Sr3YbRhO6 (R-3c) by r²SCAN -> energy offset ΔE to the next same-spin valence band 0.00 eV
MgV2(PO4)2(OH)2 (P-1, #2) by r²SCAN+U -> volume per atom 10.4 Å³/atom
NiCu4Au5 (P4/mmm) by r²SCAN -> average Bader charge of Ni 0.33 e, average Bader charge of Cu 0.37 e, average Bader charge of Au -0.36 e
Rb2K3AgBr6 (C2/m, #12) by r²SCAN+rVV10 shifted to the HSE06 gap -> direct absorption onset at α = 1 μm⁻¹ 5.15 eV, calculated onset energy in excess of the band gap Eg 0.88 eV, direct absorption onset at α = 10 μm⁻¹ 5.80 eV, absorption coefficient at 589 nm from direct transitions 0.00 per μm, limiting efficiency of a 0.5-micrometre-thick solar cell based on the direct absorption spectrum 0.0 %
C32H22CuN8O4S4 (P1, #1) by r²SCAN+rVV10 -> enthalpy of formation 0.05 eV/atom
Au8Zn2Ga (C2/m, #12) by r²SCAN -> real permittivity ε′ at 633 nm -16, imaginary part of the dielectric function at 633 nm 14
C20H14BN (P21, #4) by r²SCAN+rVV10 -> nearest-neighbour bond length d(C–H) 1.08 Å, dNN(C–C) 1.35 Å, nearest-neighbour bond length d(C–N) 1.39 Å, nearest-neighbour bond length d(B–N) 1.46 Å
Pd12Pt3Al (P4/mmm, #123) by r²SCAN -> PDOS(EF) of palladium 4d orbitals per eV per atom of Pd 1.36, PDOS(EF) of platinum 5d orbitals per eV per atom of Pt 1.65, PDOS(EF) of aluminum 3p orbitals per eV per atom of Al 0.15
SrAlSi5O2N7 (P1) by r²SCAN -> effective mass of holes in a direction inclined at 14° to [01−1] 1.5 m0, effective mass of holes in a direction inclined at 11° to [1−1−1] 1.7 m0, hole band mass in a direction inclined at 14° to [100] 5.5 m0
Ag2PbSiF8 (P2/m, #10) by r²SCAN -> non-SOC r2SCAN band gap 2.38 eV
LiZnSb (F-43m, #216) by r²SCAN -> DOS effective mass md* of the conduction band 1.3 m0, effective density of states in the conduction band at room temperature 3.6e+19 per cm³, energy separation to the next conduction band 0.18 eV, effective mass of a hole (m*h) 0.26 m0, hole DOS effective mass 0.97 m0, VB effective density of states at room temperature 2.4e+19 per cm³
Y3Cu4Si2 (P-62m, #189) by r²SCAN -> PDOS(EF) of yttrium 4d orbitals per eV per atom of Y 0.71, PDOS(EF) of copper 3d orbitals per eV per atom of Cu 0.13, PDOS(EF) of silicon 3p orbitals per eV per atom of Si 0.31
MgIrCuZn (Pmmm, #47) by r²SCAN -> Drude plasma frequency 5.77 eV, vF,rms 8.40 ×10⁵ m/s, product of resistivity and mean free path 12.7 ×10⁻¹⁶ Ω m², minimum plasma energy ħω_p 5.26 eV, largest intraband plasma frequency 6.30 eV, resistivity–mean free path product along the best axis 10.7 ×10⁻¹⁶ Ω m²
CuHPO3·2H2O (P212121, #19) by r²SCAN -> net spin moment 0.00 μB per atom
Ni3Zn7 (C2/m, #12) by r²SCAN -> nearest-neighbour bond length d(Ni–Zn) 2.51 Å, dNN(Zn–Zn) 2.56 Å
TaCrSi4 (C2/m, #12) by r²SCAN -> enthalpy of formation -0.26 eV/atom